HSE06 hybrid DFT gives Ba2TbGaSe5 (Cmc2_1) a density of 5.56 g/cm^3 and an energy above the lowest-energy combination of other phases of 9 meV per atom.

r2SCAN+rVV10 gives the (100) surface of Li2Ca9Sn3O4 (Cmmm) a surface energy per unit area of 1.1 J/m2.

r2SCAN meta-GGA predicts that Fe3Co4Al (P4/mmm) has a volume per atom of 11 Å^3/atom.

r2SCAN+rVV10 predicts that MgRh3Be (Pm-3m) has a bulk modulus K of 159 GPa.

r2SCAN meta-GGA gives Cs2Ag2PtTe3 (P2_1/m) a shear modulus of 11 GPa and an elastic modulus of 30 GPa.

r2SCAN+rVV10 predicts that CsY14Ni7Si7Cl14 (P-6) has a volume per atom of 27 Å^3/atom.

r2SCAN meta-GGA predicts that the (111) CaAgAsO4 surface (Cmcm) has a surface energy per unit area of 0.7 J/m2.

r2SCAN meta-GGA predicts that the (211) Zr4NbGe3 surface (I4/mcm) has an E_vac − E_F of 3.2 eV.

r2SCAN meta-GGA gives OsBeSi (Pnma) a shear modulus of 122 GPa and an elastic modulus of 315 GPa.

r2SCAN meta-GGA gives Nb4Al4Si7C14 (P3m1) a net spin moment of 0.0 μ_B/atom.

HSE06 hybrid DFT gives Cs8Pb7SnO12 (P1) a net spin moment of 0.0 μ_B/atom.

r2SCAN+rVV10 predicts that ordered InSe0.5S0.5 (P3m1) has a formation energy from the elements of -0.5 eV/atom.